Simulation summary

r²SCAN run on Ta2AlC in P63/mmc, Cl trapped at a vacancy of C, Cl next to 6 Ta and 6 C finished: energy quantum of the softest of the three localised chlorine vibrations with the host held fixed = 42 meV, Cl LVM energy (middle of 3 modes, fixed host) = 42 meV, ħω_max of the three Cl modes (fixed host) = 44 meV